## CoScO3 perovskite
PBE results
energy of formation: -2.24 eV/atom

## InAlSi2Se6 in P1
r2SCAN+rVV10 results
energy of formation: -0.62 eV/atom

## Rh2Be15Ga2 in P-6m2
PBE results
energy of formation: -0.17 eV/atom

## BaCd2P2 in Pnnm
PBE results
energy of formation: -0.51 eV/atom

## YIn in Cmcm
r2SCAN results
energy of formation: -0.62 eV/atom

## Ca2Ni3Mn2O12 in C2/m
r2SCAN+U results
energy of formation: -1.70 eV/atom

## Zr2BeAl3 in P63/mmc
r2SCAN results
energy of formation: -0.49 eV/atom

## TlTaS3 in P63mc
r2SCAN results
energy of formation: -0.90 eV/atom

## CaAl3 in Pm-3m, no spin
r2SCAN results
energy of formation: -0.14 eV/atom

## Mn3ReO6 in P21/c
r2SCAN+U results
energy of formation: -1.93 eV/atom

## Cs2BiInF6 in Fm-3m
r2SCAN results
energy of formation: -2.57 eV/atom

## Sr6La2NiC in P-3m1, ISPIN = 1
r2SCAN results
energy of formation: -0.03 eV/atom